Simulation summary

Q: What does DFT-PBE give for tetragonal S3 W1 (#129)?
A: The atomic volume is 32.6 Å³ per atom.

Task: estimate the PET-MAD-S 1.6 (machine-learned potential) result for trigonal ordered GaP0.5Sb0.5 (#156) (remark: without LO-TO splitting).
Answer: highest optical phonon frequency at Γ 342 cm-1